Computed values

## BN (F-43m), Mn on B's site, charge 0, spin 2, about D2d symmetry, nucleus: B with 4 N at 1.54 to 1.58 Å, 2.6 Å from the atom with the most spin, mean of 8 alike
HSE06 results
remark: the ground state is unsure; in a test radical the isotropic part was over 25% off the all-electron value
¹¹B Fermi contact term A<sub>iso</sub>: 3.49 MHz
A<sub>dip</sub>(¹¹B) (A∥ = A<sub>iso</sub> + 2A_dip): 1.37 MHz